Computed values

Compound, Case, Method, Remark, Result
Zr substituting for Ni at the Σ5 (210)[001] symmetric tilt grain boundary in CsCl-type NiAl, "coverage of 1 Zr per 0.37 nm² of grain boundary, loaded in tension perpendicular to the boundary at 0 K without Poisson contraction, 88-site bicrystal supercell with a smallest lateral dimension of 5.7 Å and boundaries separated by 14 Å, strain referenced to the pristine bicrystal's length", DFT (r2SCAN), not fully relaxed, "radius of the largest void, to the nearest nucleus (at 30% strain) 3.6 Å; largest lateral slip between neighbouring atoms (at 30% strain) 2.5 Å"
Bi on Al sites at the Σ9 (221)[1-10] STGB in fcc Al, "coverage of 1 Bi per 0.48 nm² of grain boundary, loaded in tension perpendicular to the boundary at 0 K without Poisson contraction, 80-site bicrystal supercell with a smallest lateral dimension of 5.6 Å and boundaries separated by 14 Å, strain referenced to the pristine bicrystal's length", DFT (r2SCAN), not fully relaxed, "radius of the largest void, to the nearest nucleus (at 27% strain) 3.9 Å; largest lateral slip between neighbouring atoms (at 27% strain) 4.2 Å"